Calculated properties

According to LAK on r²SCAN geometries, a Zn atom (bonded to 4 O at 1.85 to 2.03 Å) in gallium zinc oxide (amorphous, 1 Ga per 1 Zn) (defect-free, melt-quenched sample 7) (remark: such values missed their lab check; a learned potential made the glass) has a C_Q(⁶⁷Zn) of -23.6 MHz.